Relaxed structures from a DFT study of interstitial Li at the P core of the Lomer edge dislocation in InP (F-43m)

They can include metastable forms and reference structures, such as a clean host or a free molecule. Learned potentials proposed many of the starting structures, and made any amorphous part.

The defect in the dipole's cell (In280LiP280, charge +1), relaxed in r2SCAN:
561
Lattice="20.6708 -20.9767 -2.0937 20.6722 20.9767 2.0832 0 0 16.707" pbc="T T T"
In 20.703 -18.764 -0.005
P 22.859 -17.261 -0.006
P 18.728 -17.21 -0.005
In 21.264 -12.775 -0.005
In 25.396 -12.806 -0.007
In 17.213 -12.645 -0.004
In 13.14 -12.442 -0.003
P 23.348 -11.263 -0.006
P 27.554 -11.349 -0.007
P 19.287 -11.201 -0.004
P 11.031 -11.089 -0.003
P 15.238 -11.094 -0.004
In 8.954 -6.91 -0.002
In 13.098 -6.911 -0.003
In 17.191 -6.83 -0.004
In 21.201 -6.741 -0.005
In 25.357 -6.739 -0.007
In 29.584 -6.655 -0.008
In 33.806 -6.654 -0.009
P 11.025 -5.533 -0.003
P 6.933 -5.432 -0.002
P 15.115 -5.43 -0.003
P 19.129 -5.225 -0.004
P 23.239 -5.225 -0.006
P 27.416 -5.177 -0.007
P 35.97 -5.175 -0.009
P 31.695 -5.062 -0.008
In 9.652 -1.225 -0.003
In 12.39 -1.225 -0.002
In 1.567 -0.766 -0.001
In 5.723 -0.847 -0.001
In 16.315 -0.846 -0.004
In 20.47 -0.769 -0.006
In 24.683 -0.741 -0.004
In 28.976 -0.662 -0.007
In 38.702 -0.735 -0.01
In 34.424 -0.646 -0.009
P 20.229 -20.209 2.083
In 23.125 -15.786 2.082
In 19.007 -15.744 2.083
P 21.113 -14.251 2.083
P 25.28 -14.313 2.082
P 17.124 -14.079 2.084
In 19.299 -9.754 2.084
In 23.364 -9.762 2.082
In 27.548 -9.8 2.081
In 11.03 -9.682 2.087
In 15.224 -9.69 2.085
P 8.929 -8.316 2.088
P 13.128 -8.318 2.085
P 17.277 -8.251 2.085
P 25.452 -8.257 2.082
P 21.317 -8.218 2.083
P 29.622 -8.207 2.081
In 11.023 -4.125 2.086
In 7.064 -4.014 2.087
In 14.981 -4.013 2.085
In 18.896 -3.763 2.083
In 23.013 -3.742 2.083
In 27.263 -3.669 2.082
In 36.128 -3.662 2.079
In 31.704 -3.516 2.08
P 9.072 -2.577 2.086
P 12.973 -2.575 2.086
P 5.254 -2.28 2.087
P 16.79 -2.276 2.084
P 20.882 -2.218 2.083
P 25.047 -2.208 2.083
P 38.339 -2.206 2.079
P 29.367 -2.123 2.081
P 34.025 -2.114 2.08
In 8.501 2.005 2.087
In 13.533 2.005 2.085
In 4.21 2.18 2.088
In 17.822 2.177 2.083
In 21.969 2.187 2.083
In 26.122 2.225 2.083
In 37.285 2.251 2.079
In 29.938 2.747 2.081
In 33.47 2.765 2.08
P 11.02 3.206 2.086
P 6.457 3.609 2.087
P 15.582 3.61 2.085
P 19.848 3.721 2.083
P 23.966 3.758 2.082
P 27.828 4.096 2.081
P 35.577 4.074 2.08
P 31.688 4.481 2.08
Li 25.724 5.447 2.081
In 8.943 8.007 2.086
In 13.096 8.007 2.085
In 17.312 8.172 2.084
In 21.442 8.206 2.083
In 25.506 8.421 2.082
In 29.597 8.54 2.081
P 11.021 9.605 2.086
P 15.158 9.628 2.085
P 19.362 9.714 2.084
P 23.408 9.794 2.082
P 27.507 9.904 2.082
In 17.358 14.242 2.085
In 21.513 14.242 2.083
In 25.527 14.152 2.082
P 19.476 15.753 2.084
P 23.588 15.751 2.083
P 25.602 6.875 4.149
In 20.704 -18.764 4.172
P 22.86 -17.261 4.171
P 18.73 -17.21 4.172
In 21.264 -12.775 4.172
In 25.396 -12.806 4.17
In 17.213 -12.645 4.173
In 13.14 -12.443 4.176
P 23.348 -11.263 4.171
P 27.554 -11.349 4.17
P 19.287 -11.201 4.173
P 11.034 -11.084 4.177
P 15.238 -11.094 4.173
In 8.954 -6.91 4.179
In 13.097 -6.912 4.174
In 17.191 -6.83 4.173
In 21.201 -6.741 4.171
In 25.357 -6.739 4.17
In 29.584 -6.655 4.169
In 33.806 -6.654 4.169
P 11.025 -5.533 4.175
P 6.933 -5.433 4.175
P 15.115 -5.43 4.173
P 19.129 -5.225 4.171
P 23.239 -5.225 4.171
P 27.415 -5.177 4.17
P 35.97 -5.175 4.168
P 31.695 -5.062 4.169
In 9.651 -1.226 4.174
In 12.39 -1.225 4.175
In 1.567 -0.766 4.177
In 5.723 -0.847 4.176
In 16.315 -0.846 4.172
In 20.47 -0.769 4.173
In 24.683 -0.741 4.169
In 28.976 -0.662 4.17
In 38.702 -0.735 4.168
In 34.424 -0.646 4.168
P 7.934 0.615 4.175
P 14.107 0.618 4.174
P 3.752 0.735 4.176
P 18.289 0.738 4.172
P 22.483 0.772 4.173
P 26.704 0.825 4.175
P 36.686 0.83 4.168
P 30.573 1.374 4.175
P 32.808 1.38 4.167
In 11.018 4.801 4.174
In 6.652 5.101 4.175
In 15.382 5.1 4.174
In 19.572 5.188 4.178
In 23.649 5.226 4.232
In 27.769 5.514 4.24
In 35.701 5.508 4.169
In 31.716 5.828 4.175
P 8.919 6.441 4.175
P 13.12 6.442 4.174
P 17.427 6.664 4.173
P 21.581 6.736 4.178
P 33.812 7.142 4.169
P 29.62 7.16 4.177
In 11.021 11.166 4.174
In 15.165 11.178 4.173
In 19.347 11.22 4.173
In 23.414 11.239 4.179
In 27.504 11.303 4.179
P 17.261 12.721 4.173
P 25.443 12.728 4.17
P 13.093 12.769 4.174
P 21.394 12.762 4.173
In 19.7 17.24 4.173
In 23.818 17.215 4.172
P 21.833 18.756 4.171
P 20.23 -20.209 6.26
In 23.124 -15.786 6.259
In 19.005 -15.743 6.26
P 21.112 -14.251 6.26
P 25.28 -14.313 6.259
P 17.121 -14.08 6.261
In 19.299 -9.754 6.261
In 23.364 -9.761 6.259
In 27.548 -9.8 6.258
In 11.03 -9.68 6.266
In 15.223 -9.69 6.262
P 8.921 -8.327 6.261
P 13.129 -8.317 6.263
P 17.276 -8.251 6.261
P 25.452 -8.257 6.259
P 21.316 -8.218 6.26
P 29.621 -8.207 6.258
In 11.022 -4.126 6.265
In 7.064 -4.015 6.264
In 14.981 -4.013 6.261
In 18.896 -3.763 6.259
In 23.014 -3.741 6.258
In 27.262 -3.667 6.258
In 36.127 -3.662 6.256
In 31.702 -3.514 6.258
P 9.072 -2.577 6.263
P 12.972 -2.576 6.264
P 5.254 -2.28 6.264
P 16.79 -2.276 6.261
P 20.882 -2.218 6.26
P 25.046 -2.206 6.258
P 38.34 -2.206 6.256
P 29.366 -2.121 6.26
P 34.025 -2.114 6.256
In 8.501 2.005 6.263
In 13.533 2.006 6.262
In 4.211 2.18 6.265
In 17.822 2.178 6.262
In 21.994 2.205 6.267
In 26.099 2.238 6.263
In 37.287 2.252 6.256
In 29.927 2.751 6.27
In 33.474 2.76 6.258
P 11.02 3.206 6.263
P 6.458 3.61 6.264
P 15.581 3.61 6.262
P 19.848 3.716 6.263
P 23.979 3.753 6.281
P 27.812 4.055 6.287
P 35.579 4.073 6.257
P 31.693 4.472 6.26
In 8.943 8.007 6.263
In 13.096 8.007 6.262
In 17.312 8.172 6.263
In 21.439 8.21 6.273
In 25.508 8.337 6.269
In 29.601 8.546 6.274
P 11.021 9.605 6.263
P 15.157 9.628 6.262
P 19.36 9.717 6.262
P 23.43 9.768 6.252
P 27.487 9.874 6.252
In 17.358 14.242 6.261
In 21.512 14.241 6.263
In 25.527 14.151 6.261
P 23.588 15.75 6.26
P 19.476 15.753 6.261
In 20.705 -18.764 8.348
P 22.86 -17.261 8.348
P 18.73 -17.21 8.348
In 21.264 -12.775 8.348
In 25.396 -12.805 8.347
In 17.212 -12.645 8.35
P 23.348 -11.263 8.348
P 27.554 -11.349 8.347
P 19.286 -11.201 8.349
P 15.237 -11.095 8.35
In 13.098 -6.909 8.35
In 17.191 -6.83 8.349
In 21.201 -6.741 8.348
In 25.356 -6.738 8.347
In 29.583 -6.654 8.346
In 33.806 -6.654 8.345
P 15.116 -5.429 8.35
P 19.128 -5.225 8.348
P 23.238 -5.224 8.347
P 27.415 -5.176 8.346
P 35.97 -5.175 8.344
P 31.694 -5.061 8.346
In 16.314 -0.847 8.35
In 20.468 -0.77 8.35
In 24.682 -0.74 8.349
In 28.971 -0.654 8.347
In 38.704 -0.734 8.344
In 34.427 -0.648 8.345
P 18.288 0.737 8.349
P 26.699 0.824 8.35
P 36.689 0.83 8.344
P 32.815 1.376 8.346
In 35.696 5.508 8.345
In 31.702 5.829 8.348
P 25.596 6.889 8.345
P 29.595 7.138 8.349
P 33.804 7.138 8.346
In 23.42 11.222 8.347
In 27.496 11.283 8.346
P 17.26 12.722 8.35
P 25.443 12.721 8.345
P 21.402 12.753 8.346
In 23.818 17.213 8.349
P 21.834 18.755 8.348
In 13.138 -12.443 8.35
P 11.028 -11.091 8.351
In 8.948 -6.919 8.351
P 11.02 -5.539 8.351
P 6.932 -5.436 8.351
In 9.651 -1.225 8.35
In 12.39 -1.224 8.351
In 1.568 -0.766 8.353
In 5.723 -0.847 8.352
P 7.934 0.615 8.352
P 14.106 0.618 8.35
P 3.752 0.736 8.353
P 22.481 0.764 8.35
P 30.582 1.369 8.351
In 11.018 4.801 8.351
In 6.652 5.101 8.352
In 15.384 5.101 8.35
In 19.581 5.191 8.352
In 23.702 5.236 8.36
In 27.703 5.514 8.361
P 8.919 6.442 8.351
P 13.121 6.442 8.351
P 17.43 6.664 8.35
P 21.597 6.726 8.351
In 11.021 11.167 8.351
In 15.165 11.178 8.35
In 19.347 11.221 8.351
P 13.093 12.769 8.351
In 19.701 17.239 8.35
P 20.23 -20.209 10.436
In 23.124 -15.786 10.436
In 19.005 -15.743 10.437
P 21.112 -14.251 10.437
P 25.28 -14.313 10.435
P 17.121 -14.08 10.438
In 19.299 -9.754 10.437
In 23.364 -9.761 10.436
In 27.548 -9.8 10.435
In 11.03 -9.68 10.435
In 15.224 -9.689 10.437
P 8.921 -8.327 10.441
P 13.129 -8.317 10.437
P 17.277 -8.25 10.438
P 25.452 -8.256 10.435
P 21.316 -8.218 10.437
P 29.621 -8.207 10.434
In 11.022 -4.126 10.437
In 7.063 -4.015 10.438
In 14.98 -4.013 10.439
In 18.894 -3.765 10.437
In 23.013 -3.742 10.436
In 27.262 -3.667 10.435
In 36.128 -3.663 10.433
In 31.7 -3.513 10.434
P 9.071 -2.577 10.438
P 12.972 -2.576 10.438
P 5.254 -2.281 10.44
P 16.789 -2.276 10.438
P 20.88 -2.222 10.437
P 25.045 -2.209 10.436
P 38.34 -2.207 10.431
P 29.365 -2.12 10.435
P 34.025 -2.116 10.433
In 8.502 2.006 10.44
In 13.533 2.006 10.438
In 4.211 2.18 10.441
In 17.824 2.179 10.437
In 22.002 2.21 10.436
In 26.1 2.247 10.436
In 37.288 2.251 10.432
In 29.922 2.757 10.434
In 33.475 2.76 10.434
P 11.02 3.206 10.439
P 6.458 3.61 10.44
P 15.581 3.609 10.438
P 19.85 3.715 10.437
P 23.982 3.761 10.436
P 27.81 4.065 10.435
P 35.58 4.073 10.433
P 31.695 4.472 10.434
In 8.942 8.007 10.44
In 13.096 8.008 10.439
In 17.313 8.173 10.438
In 21.445 8.207 10.436
In 25.506 8.335 10.435
In 29.593 8.538 10.434
P 11.02 9.605 10.439
P 15.158 9.628 10.438
P 19.363 9.715 10.437
P 23.43 9.772 10.435
P 27.485 9.876 10.435
In 25.527 14.144 10.435
In 17.358 14.242 10.438
In 21.516 14.234 10.436
P 19.479 15.749 10.437
P 23.589 15.746 10.436
In 20.704 -18.764 12.525
P 22.86 -17.261 12.524
P 18.73 -17.21 12.525
In 21.264 -12.775 12.525
In 25.396 -12.806 12.524
In 17.213 -12.644 12.526
In 13.141 -12.443 12.524
P 23.348 -11.263 12.524
P 27.554 -11.349 12.523
P 19.287 -11.201 12.526
P 11.034 -11.084 12.525
P 15.238 -11.094 12.526
In 8.954 -6.91 12.524
In 13.097 -6.912 12.527
In 17.191 -6.83 12.527
In 21.201 -6.741 12.525
In 25.356 -6.738 12.524
In 29.583 -6.654 12.523
In 33.805 -6.654 12.522
P 11.025 -5.533 12.526
P 6.933 -5.433 12.527
P 15.115 -5.43 12.527
P 19.128 -5.225 12.526
P 23.238 -5.224 12.525
P 27.415 -5.176 12.524
P 35.97 -5.175 12.522
P 31.694 -5.061 12.522
In 9.651 -1.226 12.527
In 12.389 -1.226 12.527
In 1.568 -0.767 12.529
In 5.723 -0.847 12.528
In 16.314 -0.846 12.526
In 20.468 -0.77 12.523
In 24.682 -0.74 12.523
In 28.97 -0.654 12.522
In 38.704 -0.735 12.52
In 34.427 -0.648 12.521
P 7.934 0.615 12.528
P 14.106 0.618 12.526
P 3.752 0.735 12.53
P 18.288 0.737 12.525
P 22.48 0.764 12.522
P 26.698 0.824 12.522
P 36.689 0.829 12.52
P 30.582 1.37 12.517
P 32.815 1.376 12.521
In 11.018 4.801 12.527
In 6.652 5.101 12.529
In 15.384 5.101 12.526
In 19.581 5.191 12.522
In 23.702 5.236 12.512
In 27.703 5.514 12.508
In 35.696 5.508 12.521
In 31.702 5.829 12.519
P 8.919 6.442 12.528
P 13.121 6.442 12.527
P 17.429 6.664 12.525
P 21.597 6.726 12.522
P 25.596 6.889 12.525
P 29.595 7.138 12.52
P 33.804 7.139 12.521
In 11.021 11.167 12.528
In 15.165 11.178 12.526
In 19.347 11.221 12.524
In 23.42 11.222 12.524
In 27.496 11.283 12.524
P 17.26 12.722 12.526
P 25.443 12.721 12.525
P 13.093 12.77 12.527
P 21.401 12.753 12.526
In 19.701 17.238 12.524
In 23.818 17.213 12.523
P 21.834 18.755 12.524
P 20.229 -20.209 14.613
In 23.125 -15.787 14.613
In 19.007 -15.744 14.614
P 21.113 -14.251 14.613
P 25.28 -14.313 14.612
P 17.124 -14.079 14.615
In 19.299 -9.754 14.614
In 23.364 -9.761 14.613
In 27.548 -9.8 14.612
In 11.03 -9.682 14.615
In 15.224 -9.689 14.614
P 8.929 -8.316 14.615
P 13.128 -8.318 14.616
P 17.277 -8.251 14.615
P 25.452 -8.257 14.612
P 21.317 -8.218 14.614
P 29.621 -8.207 14.611
In 11.023 -4.125 14.615
In 7.064 -4.014 14.616
In 14.981 -4.013 14.616
In 18.896 -3.763 14.615
In 23.014 -3.741 14.614
In 27.262 -3.667 14.612
In 36.127 -3.663 14.61
In 31.702 -3.514 14.61
P 9.072 -2.577 14.616
P 12.973 -2.575 14.616
P 5.254 -2.28 14.617
P 16.79 -2.276 14.615
P 20.882 -2.218 14.614
P 25.046 -2.206 14.614
P 38.34 -2.206 14.609
P 29.366 -2.12 14.61
P 34.025 -2.114 14.61
In 8.501 2.005 14.617
In 13.532 2.005 14.615
In 4.211 2.18 14.618
In 17.822 2.178 14.612
In 21.993 2.205 14.605
In 26.099 2.238 14.609
In 37.287 2.251 14.608
In 29.927 2.751 14.598
In 33.474 2.759 14.609
P 11.02 3.206 14.616
P 6.458 3.61 14.617
P 15.58 3.609 14.614
P 19.848 3.716 14.61
P 23.978 3.753 14.591
P 27.811 4.055 14.583
P 35.579 4.072 14.61
P 31.693 4.473 14.608
In 8.942 8.007 14.616
In 13.096 8.007 14.615
In 17.312 8.172 14.612
In 21.439 8.21 14.6
In 25.508 8.338 14.601
In 29.601 8.546 14.595
P 11.02 9.605 14.616
P 15.157 9.628 14.615
P 19.36 9.717 14.613
P 23.43 9.769 14.619
P 27.487 9.874 14.619
In 17.358 14.242 14.615
In 21.512 14.241 14.61
In 25.527 14.151 14.609
P 23.588 15.75 14.612
P 19.476 15.753 14.613
In 23.648 5.227 16.64
In 27.769 5.515 16.63
P 7.934 0.615 16.705
P 14.107 0.618 16.703
P 3.752 0.735 16.706
P 18.289 0.738 16.702
P 22.483 0.772 16.699
P 26.704 0.825 16.697
P 36.686 0.83 16.697
P 30.573 1.374 16.693
P 32.807 1.38 16.7
In 11.018 4.801 16.704
In 6.652 5.101 16.706
In 15.382 5.1 16.702
In 19.571 5.187 16.696
In 35.701 5.508 16.697
In 31.716 5.828 16.693
P 8.919 6.441 16.705
P 13.12 6.442 16.704
P 17.427 6.664 16.702
P 21.58 6.737 16.695
P 25.602 6.875 16.721
P 33.812 7.142 16.698
P 29.62 7.16 16.692
In 11.021 11.167 16.704
In 15.164 11.178 16.703
In 19.347 11.22 16.702
In 23.414 11.239 16.693
In 27.504 11.303 16.691
P 17.26 12.721 16.703
P 25.443 12.728 16.7
P 13.093 12.769 16.704
P 21.394 12.762 16.7
In 19.7 17.239 16.702
In 23.818 17.215 16.701
P 21.833 18.756 16.701
